Calculated properties

DFT (r2SCAN) predicts that CoPS (Pmn21) (-2% uniaxial strain along [100]) has a ΔE vs. the undeformed cell of 4.284 meV/atom and a longitudinal stress in uniaxial tension (+) or compression (−) of -5.100 GPa.
rVV10 predicts that HfZrTiS₆ (P3m1) (uniaxial strain ∥ [112̄0]: +0.75%) has a ΔE vs. the undeformed cell of 0.322 meV/atom and a longitudinal stress in uniaxial tension (+) or compression (−) of 0.920 GPa.
TM gives Pb2SnSe2Te (P-3m1) (+1.5% biaxial strain in the (10-10) plane) a ΔE vs. the undeformed cell of 2.782 meV/atom and a mean biaxial stress (tension positive) of 1.052 GPa.
PET-MAD-S 1.6 (machine-learned potential) predicts that Cd₄HgSSe₄ (R3m) (biaxially strained by +0.8% in the (0001) plane) has a ΔE vs. the undeformed cell of 0.930 meV/atom and a mean biaxial stress (tension positive) of 0.656 GPa.
rSCAN predicts that Ga4B2As3Sb3 (P3m1) (+1.5% biaxial strain in the (0001) plane) (remark: doubtful: the cell isn't fully relaxed) has a ΔE vs. the undeformed cell of 4.581 meV/atom and a mean biaxial stress (tension positive) of 2.095 GPa.
GFN1-xTB (tight binding) gives SnGe7Si4 (P1) (+1.6% biaxial strain in the (001) plane, other dimensions held) a ΔE vs. the undeformed cell of 6.476 meV/atom and a mean biaxial stress (tension positive) of 2.590 GPa.
SevenNet-0 (machine-learned potential) gives Ba₃SrNb₂O₉ (P3̄m1) (-4.5% (101̄0) biaxial strain, out-of-plane dimension fixed) a ΔE vs. the undeformed cell of 45.33 meV/atom and a mean biaxial stress (tension positive) of -11.38 GPa.
rVV10 gives Ga₃Al₃TeSe₂S₃ (P31m) (biaxially strained by +2% in the (0001) plane) a ΔE vs. the undeformed cell of 6.230 meV/atom and a mean biaxial stress (tension positive) of 1.936 GPa.